DFT results

r²SCAN+SOC predicts that C3H5CuN4S (P21/c, monoclinic) has a spin splitting of the valence band of 0.00 meV, a linear-in-k valence-band spin-splitting parameter of 0.00 eV Å, a conduction band spin-splitting energy of 0.00 meV and a linear spin-splitting coefficient of the conduction band of 0.00 eV Å.
r²SCAN+SOC gives Y3Si2O8Cl (Pnma) a spin splitting of the valence band of 0.00 meV, a linear-in-k valence-band spin-splitting parameter of 0.00 eV Å, a conduction band spin-splitting energy of 0.00 meV and a linear spin-splitting coefficient of the conduction band of 0.00 eV Å.